trigonal MnLi2N2 (#164), uniaxially strained by -0.75% along [1-100] / HSE / calculated band gap: 1.97 eV
tetragonal SnTiCa2O6 (#99), cell parameters taken from Pb2TiSnO6 / GGA-PBEsol / calculated band gap: 1.86 eV
rhombohedral Sb2SSeTe (#160), under biaxial strain of +1.5% in the (0001) plane / rVV10 / calculated band gap: 0.36 eV
rhombohedral ordered Sn0.5Ge0.5Se (#166), under biaxial strain of -1% in the (0001) plane / GGA-PBE / calculated band gap: 0.00 eV
monoclinic Nb2YLaO8 (#3), under biaxial strain of +0.75% in the (100) plane / HSE06@PBE / calculated band gap: 5.37 eV
zinc-blende BP (#216), uniaxially strained by -3% along [111] / GW (G₀W₀@PBE) / calculated band gap: 1.59 eV [observed: unstrained BP (F-43m): band gap 2.0 eV (298 K)]
orthorhombic WNbSi2 (#47), 3 GPa / SCAN / calculated band gap: 0.00 eV
monoclinic ReWTaP3 (#8) / PBEsol+SOC / calculated band gap: 0.00 eV
InBiSnTe4, sheet, in-plane εxx = εyy = +1.5% / HSE06@PBE / calculated band gap: 0.67 eV
trigonal TiAl4C4 (#164) / rev-vdW-DF2 / calculated band gap: 0.00 eV
orthorhombic Si2N2O (#44) / GGA-PBEsol / calculated band gap: 4.73 eV
orthorhombic NbTi (#65) / TPSS / calculated band gap: 0.00 eV